First-principles data

With DFT-PBEsol, we obtain for a zinc dopant on an iron site in orthorhombic FeN2 (space group Pnnm, #58) (1 in 8) an energy of substitution of 1.4 eV.

Calculations on a silver dopant on a platinum site in rhombohedral RuPt2Al4 (space group R-3m, #166) (1 in 8) with hybrid DFT (HSE06) yield an energy of substitution of 2.6 eV.

With DFT-PBEsol, we obtain for P substituting for Ga in SC16 GaAs (space group Pa-3) (1 in 16) an energy of substitution of 1.2 eV.

With r²SCAN+D3(BJ)-ATM, we obtain for an oxygen dopant on a fluorine site (site 4 of 6) in triclinic Ta2AgF12 (space group P-1, #2) (1 in 24) an energy of substitution of 2.8 eV.

With AM05, we obtain for a calcium dopant on a copper site in stannite Cu2CdGeTe4 (1 in 8) (remark: doubtful: it includes the strain energy of another functional's geometry) an energy of substitution of -1.5 eV.

Calculations on a manganese dopant on a molybdenum site (4-fold site) in rhombohedral MoRuCoSi3 (space group R3m, #160) (1 in 6) with DFT-PBEsol yield an energy of substitution of -0.2 eV.

With r²SCAN+rVV10, we obtain for a sodium dopant on a copper site in stannite Cu2ZnSiTe4 (space group I-42m, #121) (1 in 10) an energy of substitution of -0.7 eV.

Calculations on an iridium dopant on a cadmium site in stannite Cu2CdSiTe4 (1 in 4) with r²SCAN+rVV10 (remark: doubtful: it includes the strain energy of another functional's geometry) yield an energy of substitution of 2.3 eV.

With DFT-PBEsol, we obtain for a tin dopant on an indium site in monoclinic ordered In0.4Al0.6Sb (space group Cm, #8) (1 in 6) an energy of substitution of 0.8 eV.

Calculations on a cadmium dopant on an aluminum site (site 6 of 7) in monoclinic GaAl7P3As5 (space group Pm, #6) (1 in 14) with r²SCAN+D3(BJ)-ATM yield an energy of substitution of 1.9 eV.

Calculations on a cobalt dopant on a nickel site (6-fold site) in hexagonal PuNi5 (space group P6/mmm, #191) (1 in 30) with DFT (LDA) (remark: doubtful) yield an energy of substitution of 0.1 eV.

Calculations on a cobalt dopant on a germanium site in tetragonal MgGeAs2 (space group I-42d, #122) (1 in 10) with PET-OMat-S (machine-learned potential) yield an energy of substitution of 1.4 eV.

Calculations on an indium dopant on a titanium site in monoclinic CaTiGeO5 (space group C2/c, #15) (1 in 4) with r²SCAN+D3(BJ)-ATM (remark: doubtful: it includes the strain energy of another functional's geometry) yield an energy of substitution of 7.1 eV.

Calculations on Hf substituting for Nb (site 2 of 2) in PtTiNb2S8 (space group P3m1) (1 in 8) with r²SCAN+D3(BJ) yield an energy of substitution of -1.6 eV.

Calculations on a silver dopant on a palladium site in trigonal ScPdP (space group P31m, #157) (1 in 9) with PET-OMat-S (machine-learned potential) yield an energy of substitution of 1.4 eV.

With DFT-PBEsol, we obtain for a lanthanum dopant on a hafnium site in orthorhombic HfSi2C3 (space group Imm2, #44) (1 in 9) an energy of substitution of 2.4 eV.

Calculations on Si substituting for C in YAlCO (space group P63mc) (1 in 8) with r²SCAN+D3(BJ)-ATM yield an energy of substitution of 1.7 eV.

Calculations on an arsenic dopant on a sulfur site in tetragonal K2Na2SSe (space group P4mm, #99) (1 in 4) with DFT (LDA) (remark: doubtful: it includes the strain energy of another functional's geometry) yield an energy of substitution of 3.5 eV.

Calculations on a tin dopant on an arsenic site (next to 1 Al and 3 In) in monoclinic In2Al3As2Sb3 (space group Cm, #8) (1 in 6) with GAM (remark: doubtful: it includes the strain energy of another functional's geometry) yield an energy of substitution of 1.5 eV.

Calculations on a bismuth dopant on a tin site in monoclinic La3SnO3 (space group C2/m, #12) (1 in 4) with r²SCAN+SOC (remark: doubtful: it includes the strain energy of another functional's geometry) yield an energy of substitution of -0.8 eV.

Calculations on a phosphorus dopant on a tellurium site in trigonal Hf3S3Se2Te (space group P3m1, #156) (1 in 4) with HSE06+D3(BJ) yield an energy of substitution of 1.2 eV.

Calculations on Ta substituting for V in α-Cu3V2O8 (space group P-1) (1 in 4) with DFT (r2SCAN) yield an energy of substitution of -1.0 eV.

Calculations on Sr substituting for Ca in CaSc2Pt3 (space group P4/mmm) (1 in 4) with PET-OMAD-S (machine-learned potential) yield an energy of substitution of 0.4 eV.

Calculations on a selenium dopant on a sulfur site in tetragonal Ba2Ca2SbBiS (space group I4mm, #107) (1 in 5) with hybrid DFT (HSE06) yield an energy of substitution of 0.7 eV.

Calculations on Mg substituting for In in HoAg2In (space group Fm-3m) (1 in 8) with MACE-MPA-0 (machine-learned potential) yield an energy of substitution of 0.2 eV.

Calculations on a cadmium dopant on a mercury site in orthorhombic HHgOF (space group P2_12_12_1, #19) (1 in 8) with rVV10 yield an energy of substitution of -2.0 eV.

With DFT (r2SCAN), we obtain for a nickel dopant on an aluminum site in tetragonal Fe2CoAl4 (space group I4/mmm, #139) (1 in 16) an energy of substitution of 1.7 eV.

With hybrid DFT (HSE06), we obtain for an iron dopant on a manganese site in orthorhombic MnB (space group Cmcm, #63) (1 in 12) (remark: doubtful) an energy of substitution of -0.2 eV.

With SG4, we obtain for Pd substituting for Cu (5-fold site) in LaCu2SnSb (space group Cmme) (1 in 12) (remark: doubtful: it includes the strain energy of another functional's geometry) an energy of substitution of -0.9 eV.

With AM05, we obtain for a chromium dopant on a platinum site in tetragonal PtMn (space group P4/mmm, #123) (1 in 16) (remark: doubtful: it includes the strain energy of another functional's geometry) an energy of substitution of 1.5 eV.

Calculations on Y substituting for Sr in Sr2AuBiO6 (space group C2/m) (1 in 10) with r²SCAN+rVV10 yield an energy of substitution of -1.5 eV.

Calculations on a sulfur dopant on an oxygen site (site 2 of 10) in triclinic ordered Ta0.5Nb1.5O5 (space group P1, #1) (1 in 20) with MS-PBEl (remark: doubtful: it includes the strain energy of another functional's geometry) yield an energy of substitution of 4.1 eV.